r2SCAN ΔSCF on r2SCAN+rVV10 geometries predicts that a C atom (in CH3; bonded to 3 H, and to O of the surface) of reacted CH2 (turned into CH3 (with H from the slab, on O)) on a-HfO2 with OH coverage of 6.7 nm⁻² (adsorption density 0.84 nm⁻²) (remark: not checked against measurements; one small patch, and a learned potential made the glass; other products may be lower) has a ΔE_B(C 1s) relative to C bound to 4 H in CH4(g) of -0.30 eV, a ΔBE_initial(C 1s) vs. C bonded to 4 H in CH4(g) of 1.41 eV and a final-state term of ΔBE(C 1s) vs. gas-phase CH4 (reference C bonded to 4 H) of -1.71 eV. PBEsol ΔSCF on r2SCAN+rVV10 geometries predicts that a C atom (in a molecule with no bond to the surface; bonded to 3 H and Si; one of 6 alike) of intact adsorbed SiMe3(NHSiMe3) on a-SiO2 with OH coverage of 4.1 nm⁻² (adsorption density 0.69 nm⁻²) (remark: not checked against measurements; one small patch, and a learned potential made the glass; the surface is metastable, as it has a lower form) has a core-level C 1s binding-energy shift (relative to C bonded to 3 H and Si in gaseous SiMe3(NHSiMe3)) of -0.32 eV. RPBE ΔSCF on r2SCAN+rVV10 geometries predicts that a C atom (in C12H10Mo; bonded to H, 2 C and Mo; one of 7 alike) of reacted Mo(C6H6)2 (split into C12H10Mo (on Ru) and 2 × H (on Ru)) on bare Ru(0001) (coverage 0.99 per nm²) (remark: not checked against measurements; other products may be lower) has a core-level C 1s binding-energy shift (relative to C bonded to H, 2 C and Mo in gaseous Mo(C6H6)2, after adding the adsorbate-free surface's work function) of -0.34 eV.